| compound | space group | method | remark | density of electronic states g(E) within roughly 0.2 eV on either side of the Fermi level [states/eV per atom] |
|---|---|---|---|---|
| TiMoN2 | #164 | PBE | doubtful: the k-mesh, or the interpolation on it, may be too coarse | 0.273 |